When the rhombohedral TaNbC2(010) surface (R-3m) (d_slab = 6.3 Å) is calculated with PBEsol, the surface energy is 3.54 J/m².

We ran r²SCAN on Si-site B in alpha-cristobalite SiO2 (x_B = 12.5%) and found that its net spin moment of the cell is 1 μB and its largest spin moment on one atom is 0.223 μB.